Simulation summary

Formula & Symmetry & System & Functional & Remark & Result \\
\hline
amorphous GeSe2 & - & reaction Se-Se + H2S → Se-SH + H-Se of one molecule with one Se-Se bond, at one 2.34 Å bond picked for a low transition state and for a low product, with the attacked Se bonded to 1 Se and 1 Ge, and the leaving Se to 1 Se and 1 Ge at an angle of 101° to the bond & r²SCAN+rVV10 & a learned potential made the glass; counted from a lower form of the glass & ΔE_ZPE (free gas + empty glass → pre-reactive complex) 0.06 eV; ΔZPE of reaction (vs. free molecule + bare glass) 0.04 eV \\
amorphous 3:2:1 indium-gallium-zinc oxide & - & Ga atom (bonded to 4 O; 3.54 Å from the defect) at interstitial H (charge -1; as H on metal; nearest metals In at 1.8 Å, Zn at 2.1 Å, Ga at 2.7 Å, Zn at 3.1 Å and Ga at 3.5 Å) & HSE06 on r²SCAN geometries & such values missed their lab check; a learned potential made the glass; usually not the lowest form at this charge & C_Q (e²qQ/h) of ⁷¹Ga 20.6 MHz \\
glassy In2O3 & - & O atom (bonded to 4 In; 3.79 Å from the defect) at two interstitial H from a split H2 (charge 0; as one H on metal and a hydroxyl; the metals nearest to either H are In at 1.7 Å, In at 2.7 Å, In at 2.8 Å, In at 2.9 Å and In at 3.2 Å) & LAK on r²SCAN geometries & such values missed their lab check; a learned potential made the glass; includes a lasting rearrangement of the glass; the sign means little, as η is near 1 & ¹⁷O C_Q -2.28 MHz \\
Al3Y & P63/mmc, No. 194 & V_Y-N_i & PBEsol + defect scattering theory & not checked against measurements; only metastable, as the same atoms are lower as a pair & Tr(Δρ_0)/(3c) (c → 0) 58.4 μΩ cm per at.% \\
gallium(III) arsenide (GaAs) & F-43m, No. 216 & oxygen on the arsenic sublattice at the As-core Lomer dislocation, Burgers vector 1/2⟨110⟩, line along ⟨110⟩, glide plane (001), core structure: 5/7 ring, one defect per 16.0 Å of line & HSE06 on r²SCAN geometries & not checked against measurements; the crystal between the cell's cores is strongly sheared & stable q (core site, E_F 47% of the way from VBM to CBM) 1 e; lowest-formation-energy charge state in the bulk crystal, E_F − E_V = 47% of E_g 1 e; (+1/-1) transition level above the bulk valence band maximum for the defect in bulk material 0.97 eV \\
Ti & P63/mmc & Bi migration by the vacancy mechanism, on Ti's site, paired with a vacancy of Ti & optB86b-vdW on r²SCAN geometries & the same calculation in r2SCAN missed its lab check on differences between solutes & activation energy for diffusion including vacancy formation, thermal equilibrium vacancies 2.40 eV; E_a for diffusion at constant c_v 0.22 eV \\
pristine TiN(100) & - & surface Ti atom (bonded to 5 N, and to I of the adsorbate; level with the adsorbate-free surface's top heavy atom) beside reacted HI (split into I (on Ti) and H (on Ti)), at a coverage of 0.86/nm² & RPBE ΔSCF on r²SCAN+rVV10 geometries & its lab check passed, but had no case like this; its calibration, in a metal, may not carry over; other products may be lower & Ti 2p3/2 binding energy (referenced to the Fermi level, calibrated to one measured line) 455.03 eV \\
C-type yttria & - & N_O-Ge_Y, charge +3, spin 1/2, on the Y site with 6 O at a mean 2.28 Å, about C1 symmetry, nucleus: O with 1 Ge at 1.94 Å and 3 Y at 2.34 to 2.40 Å, 2.87 Å from the atom with the most spin & DD-PBE0 on HSE06 geometries & - & ¹⁷O Fermi contact term -7.41 MHz; axial component of the ¹⁷O hyperfine tensor, (A∥ − A_iso)/2 -3.34 MHz; ¹⁷O NQCC -4.67 MHz; Voronoi spin population of the atom 0.019 electrons \\
hafnium orthosilicate (HfSiO4) & I41/amd, No. 141 & Si_Hf-F_O, charge +2, spin 1/2, about C1 symmetry, nucleus: Hf with 8 O at 2.05 to 2.56 Å, 2.15 Å from the atom with the most spin & PBEsol on HSE06 geometries & - & Voronoi spin population of the atom -0.008 electrons \\
4H-silicon carbide & P63mc, No. 186 & C_i-Ga_Si, lowest-energy configuration for each charge state & HSE & not checked against measurements & lowest principal elastic dipole moment at charge 0 (positive sign: defect expands the lattice) 13.2 eV; intermediate principal elastic dipole component, charge 0 (sign convention: positive = expansive) 16.9 eV; elastic dipole tensor, max. principal value (q = 0, > 0 for expansion) 34.6 eV \\
amorphous In-Ga-Zn oxide (In:Ga:Zn = 2:3:1) & - & O atom (bonded to 1 In and 2 Ga; 2.69 Å from the defect) at interstitial H (charge -1; as H on metal; nearest metals Ga at 1.6 Å, In at 1.9 Å, Ga at 2.9 Å, In at 3.3 Å and Ga at 3.4 Å) & HSE06 on r²SCAN geometries & such values missed their lab check; a learned potential made the glass; usually not the lowest form at this charge; includes a lasting rearrangement of the glass & ¹⁷O C_Q 5.69 MHz \\
a-HfO2/a-Al2O3 stack & - & Hf atom (bonded to 6 O at 2.07 to 2.37 Å; 2.5 Å from the defect's centre; 3.5 Å into the amorphous HfO2 from the interface) at an O vacancy (charge -2; spin moment 2 μB; 5.1 Å into the amorphous HfO2 from the interface) in a stack & PBEsol ΔSCF on HSE06 geometries & atoms' shifts narrowly missed their lab check; one small model of the interface; the mean of any spin-split line; includes a wider rearrangement of the stack; the frozen core made Hf's shifts 21% too large in test molecules & ΔBE (Hf 4f, same atom, with defect minus without) -1.69 eV \\